Computed values

PET-OMat-S+D3(BJ) (machine-learned potential) gives LiBi8InTe14 (space group P2/m) a formation energy of -0.28 eV per atom.

revPBE gives AgY3S3TeSe (space group P-6) (remark: doubtful: it includes the strain energy of another functional's geometry) a formation energy of -1.23 eV per atom.

SevenNet-l3i5 (machine-learned potential) predicts that trigonal Mg3CdZn2O6 (space group P3m1, no. 156) has a formation energy of -1.94 eV per atom.

PBEsol gives monoclinic Ga5AlN6 (space group Cm, no. 8) a formation energy of -0.77 eV per atom.

PBE gives trigonal Zn4S2SeTe (space group P3m1, no. 156) (P3m1 ordering, 30% unlike pairs) a formation energy of -0.65 eV per atom.

LAK predicts that MnFeNi6 (space group P4/mmm) (remark: doubtful: it includes the strain energy of another functional's geometry) has a formation energy of -0.14 eV per atom.

rev-vdW-DF2 gives monoclinic PbGeO2 (space group Cm, no. 8) a formation energy of -1.18 eV per atom.

PBE predicts that tetragonal AgCo2Ni (space group I4/mmm, no. 139) has a formation energy of 0.32 eV per atom.

PET-OMat-S (machine-learned potential) predicts that rhombohedral FePtNi2 (space group R-3m, no. 166) has a formation energy of -0.03 eV per atom.

PBEsol gives rhombohedral Zr2RuNiSi2 (space group R-3m, no. 166) a formation energy of -0.38 eV per atom.

SevenNet-0 (machine-learned potential) gives tetragonal LuBiAl2O6 (space group P4/mmm, no. 123) a formation energy of -2.62 eV per atom.

PBEsol gives monoclinic Co2CuAl5 (space group Pm, no. 6) a formation energy of -0.27 eV per atom.

As measured, FeAs (Pnma) has a formation enthalpy of -43.51 kJ/mol (westerveldite, 298.15 K). PBE predicts that MnP-type FeAs (space group Pnma) has a formation energy of -0.23 eV per atom.

optB88-vdW gives MoSSe (space group P63mc) a formation energy of -0.86 eV per atom.

r2SCAN gives trigonal Al3As2Sb (space group P3m1, no. 156) a formation energy of -0.47 eV per atom.

PW91 predicts that VWO5 (space group I4mm) has a formation energy of -2.23 eV per atom.